Task: estimate the PBE+D3(BJ)-ATM result for the (10-10) surface of PtTe2 (P-3m1) (10.5 Å film).
Answer: density of states within about 0.2 eV of the Fermi level 0.304 states/eV per atom

Task: estimate the DFT (LDA) result for a (010)-oriented NaLiSb₂Se₄ surface (Cm, #8) (5.7 Å slab).
Answer: theoretical smallest direct gap 0.554 eV

Task: estimate the DFT (LDA) result for MgZnBr₃Cl (P-1, #2).
Answer: volume 23.8 Å³/atom

Q: What does DFT-PBEsol give for a (100)-oriented BaCoNiAs₂ surface (I-4m2, #119) (7.9 Å slab)?
A: The work function is 3.58 eV.